| crystal | symmetry | theory | calculated energy by which the lowest direct gap exceeds the band gap with the DD-RSH-CAM functional [eV] |
|---|---|---|---|
| MgAl2GeN4 | Pmn21 | DD-RSH-CAM with spin-orbit coupling | 0.00 |
| BaIn2P2 | P21/m | DD-RSH-CAM with spin-orbit coupling | 0.01 |
| ordered GaSn0.5Ge0.5S3 | Fdd2 | DD-RSH-CAM with spin-orbit coupling | 0.00 |
| ordered CdGe0.5Si0.5P2 | I-4 | DD-RSH-CAM with spin-orbit coupling | 0.00 |